Calculated properties

the reaction 1/2 [RhCl(CO)2]2(g) + 1/2 SiH4(g) → Rh(s) + 1/2 SiCl2(g) + 2 CO(g) + H2(g)
functional: optB88-vdW//rev-vdW-DF2
remark: this method missed its lab check, putting depositions too far uphill
reaction energy from total electronic energies: 1.50 eV
reaction Gibbs energy at 200 °C with all gaseous species at partial pressures of 1 bar: -0.31 eV
reaction Gibbs energy at 300 °C with all gaseous species at partial pressures of 1 bar: -0.65 eV
reaction Gibbs energy at 400 °C with all gaseous species at partial pressures of 1 bar: -0.98 eV

reaction Mo(acac)3(g) + 18 N2O(g) → Mo(s) + 9 CO2(g) + 6 CO(g) + 21/2 H2(g) + 18 N2(g), acac: acetylacetonate
functional: rev-vdW-DF2
remark: this method missed its lab check, putting depositions too far uphill
reaction energy from total electronic energies: -29.83 eV
reaction Gibbs energy at 200 °C with all gaseous species at partial pressures of 1 bar: -49.51 eV
reaction Gibbs energy at 300 °C with all gaseous species at partial pressures of 1 bar: -52.94 eV
reaction Gibbs energy at 400 °C with all gaseous species at partial pressures of 1 bar: -56.42 eV

reaction Ru(tmm)(CO)3(g) + 3 H2(g) → Ru(s) + C2H4(g) + 3 CO(g) + 2 CH4(g), tmm: trimethylenemethane
functional: r²SCAN+rVV10//rev-vdW-DF2
remark: this method missed its lab check, putting depositions too far uphill
reaction energy from total electronic energies: 0.29 eV
reaction Gibbs energy at 200 °C with all gaseous species at partial pressures of 1 bar: -1.15 eV
reaction Gibbs energy at 300 °C with all gaseous species at partial pressures of 1 bar: -1.50 eV
reaction Gibbs energy at 400 °C with all gaseous species at partial pressures of 1 bar: -1.84 eV